First-principles data

hydroxyl-terminated bixbyite Y₂O₃(111) with 3.1 bridging OH groups per square nanometer, Cl atom (in Cl3Ti; bonded to Ti) of the adsorbed product of the step O-H* + TiCl4 → O-TiCl3* + HCl, coverage 0.52 per nm² by r2SCAN ΔSCF on r2SCAN+rVV10 geometries (remark: its lab check passed, but had no case like this; the product may have lower forms) -> Cl 2p3/2 binding energy (referenced to the vacuum level of the adsorbate-free surface, calibrated to one measured line) 201.95 eV
a-InGaO (In:Ga = 1:5), Ga atom (neighbours O at 1.82, 1.87, 1.88 and 1.89 Å; nearest metal Ga at 2.89 Å; 6.57 Å from the defect) at an O vacancy holding one H (charge 0; as H on metal; the missing O was bonded to 1 In and 2 Ga; nearest metals Ga at 1.8 Å, Ga at 2.2 Å, In at 2.2 Å, Ga at 2.9 Å and Ga at 3.3 Å) by LAK on r2SCAN geometries (remark: a learned potential made the glass; it may ionize in a larger cell; this form is never the stable one in HSE06) -> s-projected atomic spin population (PAW sphere) 0.006 electrons, p-orbital spin population in the atom's PAW sphere 0.004 electrons, nd↑ − nd↓ in the atom's PAW sphere 0.001 electrons
disilicon dinitride oxide (space group #36), sinoite structure, axes c < b < a, in shear on (001) along [010], other stresses relaxed by r2SCAN -> interatomic distance of the most elongated Si-N neighbor pair at 17.5% applied shear strain 1.780 Å, interatomic distance of the most elongated Si-N neighbor pair at 21% applied shear strain 1.792 Å, interatomic distance of the most elongated Si-N neighbor pair at 22.8% applied shear strain 1.798 Å, interatomic distance of the most elongated Si-N neighbor pair at 23.2% applied shear strain 1.799 Å, interatomic distance of the most elongated Si-N neighbor pair at 23.6% applied shear strain 1.800 Å, interatomic distance of the most elongated Si-N neighbor pair at 24.1% applied shear strain 1.802 Å
(101̄0) surface of LaCl₃, ligand transfer Cl* + Hhfac → hfac* + HCl, which hands hfac to a top La atom (originally bonded to 8 Cl), 1.96 nm² cell by r2SCAN+rVV10 -> interatomic O-La distance in the activated complex (bond made by the reaction) 2.36 Å, interatomic H-Cl distance in the activated complex (bond made by the reaction) 1.30 Å, hydrogen-oxygen distance in the transition-state geometry, for the bond that breaks 1.77 Å, chlorine-lanthanum distance in the transition-state geometry, for the bond that breaks 3.81 Å, lower bound for the TS imaginary mode (magnitude) 24 1/cm